First-principles data

Formula & Space group & Method & net magnetic moment μ [μB per atom] \\
\hline
ZrVZn & I4/mmm, #139 & r2SCAN+rVV10 & 0.0 \\
AgMg2GaS4 & I-42m & DFT-HSE06 & 0.0 \\
K$_{4}$Zr$_{5}$O$_{12}$ & P-3m1, #164 & DFT-HSE06 & 0.0 \\
Ag$_{3}$VS$_{4}$ & P-43m, #215 & r2SCAN+rVV10 & 0.0 \\